formula	case	method	remark	result
aqueous conversion of [Ru(C4H3O6)(OH)(H2O)2] (octahedral, triplet, ligand bound by 1 alcohol O and 2 carboxyl O, protonated at alcohol O) to [Ru(C4H4O6)(OH)2(H2O)2] (octahedral, singlet, ligand bound by 1 alcohol O and 1 carboxyl O, protonated at alcohol O and carboxyl O)	balanced by liquid water; ligand, in any protonation state: L-tartrate	LC-ωPBE-D3(BJ)/SMD//B3LYP-D4 with no outer waters	not checked against measurements	standard Gibbs energy change at 25 °C 34.9 kJ/mol
reaction RhCl(CO)2* + Si* → Rh(CO)2* + SiCl* on Si-terminated MnP-type RhSi(011) (axes b < a < c) precovered with 12.6 Si per nm²	1.58 nm² of surface per periodic cell	optB88-vdW//rev-vdW-DF2	the same calculation in rev-vdW-DF2 missed its lab check on clean surfaces' barriers; the search may have missed a lower arrangement of the layer	energy of the transition state less that on the clean surface, both relative to the gas 0.56 eV